First-principles data

Ag2AuPt [C2/m, monoclinic] | PET-MAD-S 1.6 (machine-learned potential) (remark: without LO-TO splitting) | highest Γ-point phonon frequency 174 cm^-1
Ca8Mg2Rh [C2/m, monoclinic] | PET-MAD-S 1.6 (machine-learned potential) (remark: without LO-TO splitting) | highest Γ-point phonon frequency 204 cm^-1
KLiBr2 [Cmcm] | PBEsol (remark: without LO-TO splitting) | highest Γ-point phonon frequency 368 cm^-1
O7Sc2Zr2 [C2/m, monoclinic] | rigid-ion Morse (force field) (remark: without LO-TO splitting) | highest Γ-point phonon frequency 1133 cm^-1
Cd4HgS3Te2 [Cm, monoclinic] | PET-OMat-S (machine-learned potential) (remark: without LO-TO splitting) | highest Γ-point phonon frequency 260 cm^-1
Fe2MnPt [I4/mmm, tetragonal] | PBEsol (remark: not the ground state; without LO-TO splitting) | highest Γ-point phonon frequency 300 cm^-1
Ga2LaPdRh [P4/nmm, tetragonal] | PBEsol (remark: without LO-TO splitting) | highest Γ-point phonon frequency 246 cm^-1
BaGe2Sr [Pmc2_1, orthorhombic] | PET-MAD-S 1.6 (machine-learned potential) (remark: without LO-TO splitting) | highest Γ-point phonon frequency 190 cm^-1
Al4CuRu [P4/mmm, tetragonal] | PET-OMAD-S (machine-learned potential) (remark: without LO-TO splitting) | highest Γ-point phonon frequency 315 cm^-1
Hf2O8TiW [Cmm2, orthorhombic] | PET-OMat-S (machine-learned potential) (remark: without LO-TO splitting) | highest Γ-point phonon frequency 760 cm^-1
CoSbSc4 [C2/c, monoclinic] | PBEsol (remark: without LO-TO splitting) | highest Γ-point phonon frequency 264 cm^-1
As2C2Nb3Ti [P3m1, trigonal] | PBEsol (remark: without LO-TO splitting) | highest Γ-point phonon frequency 631 cm^-1
Mn2O6Ti [P-31m, trigonal] | PET-OMat-S (machine-learned potential) (remark: not the ground state; without LO-TO splitting) | highest Γ-point phonon frequency 707 cm^-1
AsCoO4 [C2/m, monoclinic] | PET-OMAD-S+D3(BJ) (machine-learned potential) (remark: without LO-TO splitting) | highest Γ-point phonon frequency 662 cm^-1
C8La [P6/mmm, hexagonal] | PBEsol (remark: without LO-TO splitting) | highest Γ-point phonon frequency 1516 cm^-1
NiAu2 [I4/mmm] | PBEsol (remark: without LO-TO splitting) | highest Γ-point phonon frequency 219 cm^-1
K2SrCd2O4 [C2/m] | MACE-MPA-0 (machine-learned potential) (remark: without LO-TO splitting) | highest Γ-point phonon frequency 444 cm^-1
BiTeY2 [R-3m, rhombohedral] | PBEsol (remark: without LO-TO splitting) | highest Γ-point phonon frequency 167 cm^-1
AgCu2Ni [R3m, rhombohedral] | PBEsol (remark: without LO-TO splitting) | highest Γ-point phonon frequency 269 cm^-1
C2NbTa [P4/nmm, tetragonal] | PBEsol (remark: without LO-TO splitting) | highest Γ-point phonon frequency 656 cm^-1
S2Sb6Se2Te5 [C2/m, monoclinic] | rVV10 (remark: without LO-TO splitting) | highest Γ-point phonon frequency 225 cm^-1
Cd4HgS4Te [Cm, monoclinic] | Stillinger-Weber (force field) (remark: without LO-TO splitting) | highest Γ-point phonon frequency 372 cm^-1
Ti2V2C3 [C2/m] | PET-OMat-S (machine-learned potential) (remark: without LO-TO splitting) | highest Γ-point phonon frequency 701 cm^-1
Ni2Se3Sn [P-3m1, trigonal] | MACE-MPA-0 (machine-learned potential) (remark: without LO-TO splitting) | highest Γ-point phonon frequency 242 cm^-1